formula, system, functional, remark, result
hybrid organosilica glass (SiCOH) with CH2 substituted for one in four bridging oxygens (simulation cell Si32C16O48H32), "reaction Si-C + HBr → Si-Br + H-C of one molecule with one Si-C bond, single typical site: bond length 1.85 Å, Si under attack with 2 O and 2 C neighbors, departing C with 2 H and 2 Si neighbors and angles to the bond of 109°, 109° and 110°", transition-state theory on r2SCAN+rVV10, not checked against measurements; the glass is a bond-switching model; no tunnelling or back reaction, "lg A at 900 °C (prefactor A in s⁻¹, incl. ZPVE contribution) 12.8"
non-crystalline As2Se3, "reaction As-Se + NH3 → As-NH2 + H-Se of one molecule with one As-Se bond, one site selected for a low-lying transition state and product, d(As–Se) = 2.43 Å, ∠As–Se–As = 91°, attacked As with 3 Se neighbors, leaving Se with 2 As", transition-state theory on r2SCAN+rVV10, not checked against measurements; a learned potential made the glass; no tunnelling or back reaction, "lg A at 25 °C (prefactor A in s⁻¹, incl. ZPVE contribution) 14.8; log₁₀ of the elementary-step rate constant in s⁻¹ once the molecule has reached the bond, at 400 °C 5.6; log₁₀ k_eff (effective rate per bond in s⁻¹, equilibrium with 1 bar gas, 400 °C) -0.3; lg A at 400 °C (prefactor A in s⁻¹, incl. ZPVE contribution) 13.3; log₁₀ of the elementary-step rate constant in s⁻¹ once the molecule has reached the bond, at 900 °C 8.5; log₁₀ k_eff (effective rate per bond in s⁻¹, equilibrium with 1 bar gas, 900 °C) 2.1"
methylated silica glass (SiCOH) with three Si atoms per methyl group (simulation cell Si30C10O55H30), "reaction Si-CH3 + H2S → Si-SH + CH4 of one molecule with one Si-CH3 bond, single typical site: bond length 1.83 Å, Si under attack with 3 O and 1 C neighbors, departing C with 3 H and 1 Si neighbors and angles to the bond of 110°, 111° and 112°", transition-state theory on r2SCAN+rVV10, not checked against measurements; the glass is a bond-switching model; no tunnelling or back reaction, "lg A at 900 °C (prefactor A in s⁻¹, incl. ZPVE contribution) 11.0"
amorphous Nb2O5, "reaction Nb-O + NH3 → Nb-NH2 + H-O of one molecule with one Nb-O bond, at one 2.05 Å bond picked as typical, with the attacked Nb bonded to 7 O, and the leaving O to 2 Nb at an angle of 110° to the bond", transition-state theory on r2SCAN+rVV10, "not checked against measurements; a learned potential made the glass; other bonds change too; includes the molecule's move from another atom, where it may react more easily; the attacked bond doesn't fully break; no tunnelling or back reaction", "lg A at 25 °C (prefactor A in s⁻¹, incl. ZPVE contribution) 14.8; lg A at 400 °C (prefactor A in s⁻¹, incl. ZPVE contribution) 13.4; lg A at 900 °C (prefactor A in s⁻¹, incl. ZPVE contribution) 13.0"
"Si28B6P4O75 glass (a borophosphosilicate with Si, B and P in the atomic proportions 14:3:2)", "reaction B-O + CH3OH → B-OCH3 + H-O of one molecule with one B-O bond, attack on B with 3 O ligands, at one bond of length 1.37 Å selected for a low TS, leaving O attached to 1 B and 1 Si at 125° relative to the bond", transition-state theory on r2SCAN+rVV10, not checked against measurements; the glass is a bond-switching model; no tunnelling or back reaction, "lg A at 900 °C (prefactor A in s⁻¹, incl. ZPVE contribution) 13.2"
"SiOCN glass (H atomic fraction 11%, model stoichiometry Si40O40N18C10H14)", "reaction Si-O + HCl → Si-Cl + H-O of one molecule with one Si-O bond, scissile bond of 1.62 Å chosen to give a low-energy transition structure, attacked Si center bearing 3 O and 1 N, departing O 2-fold coordinated by Si with a bond angle of 111°", transition-state theory on r2SCAN+rVV10, "not checked against measurements; the glass is a bond-switching model; rough, as the saddle's unstable mode wasn't resolved; the attacked bond doesn't fully break; no tunnelling or back reaction", "lg A at 25 °C (prefactor A in s⁻¹, incl. ZPVE contribution) 10.8; log₁₀ of the elementary-step rate constant in s⁻¹ once the molecule has reached the bond, at 400 °C 4.7; log₁₀ k_eff (effective rate per bond in s⁻¹, equilibrium with 1 bar gas, 400 °C) 0.0; lg A at 400 °C (prefactor A in s⁻¹, incl. ZPVE contribution) 11.7; log₁₀ of the elementary-step rate constant in s⁻¹ once the molecule has reached the bond, at 900 °C 8.0; log₁₀ k_eff (effective rate per bond in s⁻¹, equilibrium with 1 bar gas, 900 °C) 2.2"
non-crystalline LaAlO3, "reaction La-O + H2 → La-H + H-O of one molecule with one La-O bond, one typical reaction site, bond length 2.64 Å, first shell of the attacked La: 7 O, of the leaving O: 2 Al and 1 La at 92° and 113° to the bond", transition-state theory on r2SCAN+rVV10, not checked against measurements; a learned potential made the glass; other bonds change too; the attacked bond doesn't fully break; no tunnelling or back reaction, "lg A at 25 °C (prefactor A in s⁻¹, incl. ZPVE contribution) 12.7; lg A at 400 °C (prefactor A in s⁻¹, incl. ZPVE contribution) 12.6; lg A at 900 °C (prefactor A in s⁻¹, incl. ZPVE contribution) 12.5"
porous organosilicate glass (SiCOH) with a CH3:Si ratio of 2:3 (Si27C18O45H54 model), "reaction Si-O + H2S → Si-SH + H-O of one molecule with one Si-O bond, at one 1.63 Å bond selected for a low product energy, attacked Si coordinated by 3 O and 1 C, leaving O by 2 Si, Si–O–Si angle 151°", transition-state theory on r2SCAN+rVV10, "not checked against measurements; the glass is a bond-switching model; rough, as the saddle's unstable mode wasn't resolved; no tunnelling or back reaction", "lg A at 25 °C (prefactor A in s⁻¹, incl. ZPVE contribution) 10.6; log₁₀ of the elementary-step rate constant in s⁻¹ once the molecule has reached the bond, at 400 °C -3.6; log₁₀ k_eff (effective rate per bond in s⁻¹, equilibrium with 1 bar gas, 400 °C) -7.3; lg A at 400 °C (prefactor A in s⁻¹, incl. ZPVE contribution) 10.6; log₁₀ of the elementary-step rate constant in s⁻¹ once the molecule has reached the bond, at 900 °C 2.5; log₁₀ k_eff (effective rate per bond in s⁻¹, equilibrium with 1 bar gas, 900 °C) -2.0"
Si32P4O74 supercell representing PSG with Si/P = 8, "reaction Si-O + H2S → Si-SH + H-O of one molecule with one Si-O bond, single typical site: bond length 1.62 Å, Si under attack with 4 O neighbors, departing O with 2 Si neighbors and a bond angle of 148°", transition-state theory on r2SCAN+rVV10, not checked against measurements; the glass is a bond-switching model; no tunnelling or back reaction, "lg A at 25 °C (prefactor A in s⁻¹, incl. ZPVE contribution) 13.8; log₁₀ of the elementary-step rate constant in s⁻¹ once the molecule has reached the bond, at 400 °C 2.0; log₁₀ k_eff (effective rate per bond in s⁻¹, equilibrium with 1 bar gas, 400 °C) -12.6; lg A at 400 °C (prefactor A in s⁻¹, incl. ZPVE contribution) 13.1; log₁₀ of the elementary-step rate constant in s⁻¹ once the molecule has reached the bond, at 900 °C 6.5; log₁₀ k_eff (effective rate per bond in s⁻¹, equilibrium with 1 bar gas, 900 °C) -5.2"
non-crystalline Hf2Si2O5N2, "reaction Si-O + HCl → Si-Cl + H-O of one molecule with one Si-O bond, scissile bond of 1.61 Å chosen to give a low-energy transition structure, attacked Si center bearing 3 O and 1 N, departing O 2-fold coordinated by Si with a bond angle of 176°", transition-state theory on r2SCAN+rVV10, "not checked against measurements; a learned potential made the glass; includes the molecule's move from another atom, where it may react more easily; the attacked bond doesn't fully break; a higher saddle may lie on the way; no tunnelling or back reaction", "lg A at 25 °C (prefactor A in s⁻¹, incl. ZPVE contribution) 13.4; lg A at 400 °C (prefactor A in s⁻¹, incl. ZPVE contribution) 12.8; lg A at 900 °C (prefactor A in s⁻¹, incl. ZPVE contribution) 12.7"
"amorphous Si30B8O72 (borosilicate glass, 4 B : 15 Si)", "reaction Si-O + NH3 → Si-NH2 + H-O of one molecule with one Si-O bond, at one 1.63 Å bond picked for a low transition state and for a low product, with the attacked Si bonded to 4 O, and the leaving O to 1 B and 1 Si at an angle of 137° to the bond", transition-state theory on r2SCAN+rVV10, not checked against measurements; the glass is a bond-switching model; no tunnelling or back reaction, "lg A at 900 °C (prefactor A in s⁻¹, incl. ZPVE contribution) 12.6"
non-crystalline HfAl2O5, "reaction Al-O + H2 → Al-H + H-O of one molecule with one Al-O bond, at a representative 1.79 Å Al–O bond, attacked Al coordinated by 4 O, leaving O by 2 Al and 2 Hf at 107°, 109° and 110° to the bond", transition-state theory on r2SCAN+rVV10, not checked against measurements; a learned potential made the glass; other bonds change too; the attacked bond doesn't fully break; no tunnelling or back reaction, "lg A at 25 °C (prefactor A in s⁻¹, incl. ZPVE contribution) 13.9; lg A at 400 °C (prefactor A in s⁻¹, incl. ZPVE contribution) 13.5; lg A at 900 °C (prefactor A in s⁻¹, incl. ZPVE contribution) 13.3"